At the PBE+D3(BJ) level, hexagonal La3AgSiS7 (P63) (-0.5% isotropic strain within the (0001) plane) shows a hole effective mass (harmonic mean over directions) of 1.251 m0.

At the DFT-LDA level, orthorhombic lead(II) fluoride (+3.6% isotropic strain within the (001) plane) shows a hole effective mass (harmonic mean over directions) of 1.928 m0.

According to GGA-PBE, orthorhombic B4PAs2Sb (Pmm2) has a hole effective mass (harmonic mean over directions) of 0.261 m0, a VRH shear modulus G of 118.4 GPa, a Hill Young's modulus E_H of 271.0 GPa, a Poisson's ratio (Voigt–Reuss–Hill average) of 0.145 and a Vickers hardness H_V from an empirical formula of 17.88 GPa.

At the r2SCAN+D3(BJ) level, trigonal gallium aluminum selenide (Ga5Al3Se8) (P3m1) (-2% isotropic strain within the (0001) plane) shows a hole effective mass (harmonic mean over directions) of 0.463 m0, an E_strained − E_unstrained of 8.097 meV/atom and a direction-averaged in-plane stress σ_ip (positive for tension) of -2.719 GPa.

At the GGA-PBE level, cubic aluminum indium phosphide (Al3InP4) (P-43m) (+1% equibiaxial strain in (001), other strain components zero) shows a hole effective mass (harmonic mean over directions) of 0.338 m0.

At the DFT-LDA level, monoclinic InGaSSe (Pm) (+0.75% [100] uniaxial strain) shows a hole effective mass (harmonic mean over directions) of 0.153 m0.

According to DFT-LDA, TiO2 (P42/nmc) (on the lattice of HfO2) has a hole effective mass (harmonic mean over directions) of 1.304 m0. Experiment gives unstrained TiO2 (anatase, I41/amd) a hole mass of 0.8 m_e.

According to vdW-DF, monoclinic SnSi3O8 (P2/m) (-1.5% [001] uniaxial strain) has a hole effective mass (harmonic mean over directions) of 1.380 m0.